Computed values

crystal & symmetry & theory & energy of mixing from Cu2SiS3 and Cu2SiTe3 in the Imm2 structure [meV/atom] \\
\hline
Cu2SiTeS2 & Cc & HSE06 & 73.47 \\